Calculated properties

formula; system; method; remark; core-level Zn 2p3/2 binding-energy shift (relative to the substrate's own line) [eV]; initial-state part of the Zn 2p3/2 shift (relative to the substrate's own line) [eV]
hydroxyl-covered wurtzite-type ZnO(0001) bearing 5.6 bridge-bonded OH groups per square nanometer; "surface Zn atom (bonded to 4 O; 1.3 Å below the adsorbate-free surface's top heavy atom; one of 2 alike) beside the adsorbed product of the step O-ZnMe* + H2O → O-Zn(OH)* + CH4 (earlier: ZnMe2 binds at O-H and loses Me as CH4), coverage 0.92 per nm²"; r²SCAN ΔSCF on r²SCAN+rVV10 geometries; "its lab check passed, but had no case like this; the slab has an unscreened polarization field; the slab's own field lowers the top's lines by roughly 0.2 eV against the substrate's; the product may have lower forms"; 0.33; 0.31